| Compound | Symmetry | System | Method | Remark | Result |
|---|---|---|---|---|---|
| metal-insulator-metal stack of amorphous HfO$_{2}$ and amorphous SiO$_{2}$ with TiN(001) electrodes (oxygen excess of 1.7 nm⁻²) | - | N atom (bonded to 1 H at 1.02 Å and 5 Ti at 2.13 to 2.29 Å; bonded to the added H; in the electrode's outer plane against the amorphous HfO2) at interstitial H (1.0 Å outside the electrode's outer plane against the amorphous HfO2) in a stack | PBEsol ΔSCF on r²SCAN geometries | atoms' shifts narrowly missed their lab check; one small model of the interface; the stack has a lower, rebuilt form | ΔBE (N 1s, same atom, with defect minus without) 0.68 eV; initial-state N 1s binding energy shift relative to the same atom in the defect-free structure 0.16 eV; N 1s ΔBE, final-state part (with defect minus without, same atom) 0.52 eV |
| Br/Si(100)-(2×1) (two Br per dimer, one on each atom) | - | one impact of a neutral 50 eV Ar atom, incident 55° off normal, on a line 1.80 Å from Br 2.1 Å above the top and 1.84 Å from Br 2.1 Å above the top, slab at 0 K, depth measured down from the highest host atom, negative above it | r²SCAN molecular dynamics | one trajectory, not a mean | distance between the projectile and the closest atom at time 304.5 fs 4.29 angstrom |
| bulk diffusion of Si in Ir | - | - | DFT-PBEsol | the same calculation in r2SCAN missed its lab check | substitutional Si energy relative to the most stable Si site there 0.00 eV; energy of the Si_Ir–V_Ir pair relative to the most stable Si state there 1.73 eV |
| gas-phase dissociative electron attachment e⁻ + MgCpCl → MgCp⁻ + Cl | - | - | ωB97M-V//ωB97X-D3(BJ) | not checked against measurements | thermodynamic threshold (T = 0 K) 3.94 eV |
| K-site-substituted KTaO$_{3}$ in the perovskite structure (2 Na per 8 f.u.) | - | one SQS supercell relaxed to zero stress, P4/mmm symmetry, a$_{pc}$ ≤ b$_{pc}$ ≤ c$_{pc}$, monodomain, fixed-strain response at T = 0 K | r²SCAN+rVV10 with PBEsol's Born charges and ε∞ | this method missed its lab check; its symmetry isn't settled; the soft mode is very sensitive to the pseudopotentials | c-axis large-signal dielectric constant κ for a ±1 MV/cm field swing 154; change in c-axis polarization from 0 to 1 MV/cm 13.52 μC/cm2; energy storage density at 1 MV/cm along c 5.14 J/cm³ |
| amorphous Ga-Zn oxide (Ga:Zn = 1:1) | - | O atom (bonded to 2 Ga and 1 Zn; 2.28 Å from the defect) at an O vacancy (charge +2; the missing O was bonded to 1 Ga and 2 Zn; nearest metals Zn at 1.9 Å, Ga at 2.4 Å, Zn at 2.4 Å, Ga at 2.7 Å and Zn at 2.8 Å) | DFT-r2SCAN | not checked against measurements; a learned potential made the glass; without the cell's charged background, about 0.2 eV higher per unit of positive charge; with the core hole its sign may differ | initial-state contribution to the O 1s binding energy shift from the average over O atoms in the defect-free film -0.28 eV; defect-induced initial-state shift in the O 1s binding energy of the same atom 0.24 eV |
| W on Ga's site with added H near the interface of amorphous Al2O3 on β-Ga2O3(-201) | - | 7.0 Å into the β-Ga2O3 from interface 1 | DFT-r2SCAN | one site in one model; the passivant doesn't stay bonded at the defect; its depth differs with its charge; not checked against measurements | thermodynamic transition level ε(+4/+3) relative to the β-Ga$_{2}$O$_{3}$ VBM 0.96 eV; thermodynamic transition level ε(+3/+2) relative to the β-Ga$_{2}$O$_{3}$ VBM 1.85 eV; thermodynamic transition level ε(+2/+1) relative to the β-Ga$_{2}$O$_{3}$ VBM 2.81 eV |
| Ga on Cu's site in amorphous Cu50Ta50 | - | mean over sites | DFT-r2SCAN | this method missed its lab check; a learned potential made the glass; only 2 sites gave a value; sites were chosen for an easy hop of the host's atom | ΔQ relative to Cu self-diffusion (ΔE$_{m}$ − E$_{b}$, vacancy mechanism, E$_{b}$ > 0 for attraction) -0.25 eV |
| HfO2 on GaAs(110) | - | Ga atom (bonded to 1 O at 2.04 Å and 3 As at 2.42 to 2.49 Å; 2.4 Å from the defect's centre; 1.1 Å into the GaAs from the interface) at an As dangling bond (backed by three Ga) (charge -1; 0.7 Å into the GaAs from the interface) in a stack | PBEsol ΔSCF on HSE06 geometries | atoms' shifts narrowly missed their lab check; one small model of the interface | ΔBE (Ga 2p, same atom, with defect minus without) -0.47 eV; initial-state Ga 2p binding energy shift relative to the same atom in the defect-free structure -0.45 eV; Ga 2p ΔBE, final-state part (with defect minus without, same atom) -0.02 eV |
| 4H-SiC | P63mc | Mg on Si's site next to P on C's site, on the quasi-cubic site of C and the quasi-cubic site of Si, net spin 3 μB at charge +2 and 2 μB at charge +1 | DD-r²SCAN | the spin is unsure; such values missed their lab check | photoluminescence linewidth at 0 K for recombination of a conduction-band electron with the defect in charge state +2 0.40 eV |
| zinc-blende SiGe | F-43m | B on Ge's site next to a vacancy of Si, an ordered alloy, net spin 0 μB at charge +1 and 1 μB at charge 0 | DFT-r2SCAN | one charge would lose its carrier to a band; depends on the cell's size; from an extrapolated curve; such barriers missed their lab check, and real ones can be far lower | ΔE$_{b}$ for e⁻ capture (Marcus), initial charge state +1 1.90 eV; ΔE$_{b}$ for h⁺ capture (Marcus), initial charge state 0 0.03 eV |
| baddeleyite-type HfO$_{2}$ | - | complex formed by La replacing Hf and S replacing O, charge +1, on the O site with 3 Hf at 2.04 to 2.14 Å, atom: O with 2 Hf at 1.98 to 2.12 Å and 1 La at 2.24 Å, 2.2 Å from the defect | r²SCAN ΔSCF | such values missed their lab check | O 1s XPS chemical shift vs. the equivalent site in the defect-free crystal -0.21 eV; O 1s binding energy minus its site-averaged value in the defect-free lattice -0.46 eV; initial-state contribution to the O 1s core-level shift relative to the same site in the perfect crystal -0.16 eV; final-state contribution to the O 1s core-level shift relative to the same site in the perfect crystal -0.05 eV |